Simulation summary

At the DFT (r2SCAN) level, IrSbTe (space group P2<sub>1</sub>3, cubic) shows a shear modulus of 89 GPa and a modulus of elasticity of 218 GPa.